Simulation summary

When Sn3NiLa3Ge2 in P-62m is calculated with r2SCAN meta-GGA, the magnitude of CQ(Ge) is 73.7 MHz and the highest pure quadrupole resonance frequency of germanium is 12.3 MHz.